DFT results

| formula | symmetry | case | functional | result |
|---|---|---|---|---|
| monoclinic FeTaTe3 | P21/m | - | HSE06+D3(BJ) | magnetic moment 0.57 μB per atom |
| rhombohedral In3Al2As5 | R3m | under an applied pressure of 3 GPa | SCAN+rVV10 | theoretical band gap 0.82 eV |
| dhcp palladium | - | -0.8% uniaxial deformation along [11-20] | rMS-RPBEl | density of states within about 0.2 eV of the Fermi level 2.050 states/eV per atom; mean Fermi velocity 2.516 10⁵ m/s; energy relative to the unstrained cell 0.324 meV/atom; uniaxial stress, positive in tension -1.070 GPa |
| RbAcSeTe | R3m | - | PBEsol | formation energy -1.61 eV per atom |
| Sr2YInAg2Se6 | Cm | - | r2SCAN | lowest optical phonon at the zone centre (negative if imaginary) 20.21 cm⁻¹ |
| orthorhombic AlBN2 | Pmn21 | -1.5% (001) biaxial strain, out-of-plane dimension fixed | BEEF-vdW | energy relative to the unstrained cell 8.105 meV/atom; mean in-plane stress, positive in tension -10.62 GPa |
| VPtNi | P-6m2 | - | PBEsol | volume 12.7 Å³ per atom |
| WV2S5Te | Cm | on the lattice of WMo2S5Te | r²SCAN+D3(BJ) | magnetic moment 0.18 μB per atom |
| rhombohedral TlSnBr3 | R-3 | - | rVV10 | lowest optical phonon at the zone centre (negative if imaginary) 22.69 cm⁻¹ |
| tetragonal Ga4PAs2Sb | I-4 | - | GFN1-xTB (tight binding) | shear modulus (Hill average) 28.45 GPa; Young's modulus (Hill average) 73.63 GPa; elastic constant C11 86.31 GPa; elastic constant C12 46.64 GPa; elastic constant C13 46.07 GPa; elastic constant C33 85.82 GPa |
| rhombohedral LuInSe2 | R3m | - | PET-OMat-S (machine-learned potential) | bulk modulus 38 GPa |
| rhombohedral Cd3Hg2SSe4 | R3m | - | BEEF-vdW | volume 30.3 Å³ per atom |